Simulation summary

In2AlGaSbAs3 (R3m) was studied in GGA-PBE, where its energy of formation equals -0.24 eV per atom.

In4N3Sb (P3m1) was studied in LAK (remark: doubtful: it includes the strain energy of another functional's geometry), where its energy of formation equals -0.04 eV per atom.

SrCaPb2O6 (P4/mmm) was studied in MACE-MPA-0 (machine-learned potential), where its energy of formation equals -1.69 eV per atom.

Within GGA-PBE, Ge2SSe (C2/m) (remark: doubtful: it includes the strain energy of another functional's geometry) is found to have an energy of formation of -0.18 eV per atom.